Computed values

At the DFT (r2SCAN) level, the (11-20) face of CuSi64 [R-3m, No. 166] (terminated by CuSi16 over 16 Si) shows an electron work function of 4.82 eV.

According to DFT (r2SCAN), the (111) face of clinocervantite (antimony tetroxide) (terminated by O over O, O and SbO) has an average surface stress (fxx + fyy)/2 (positive in tension) of -0.4 N/m.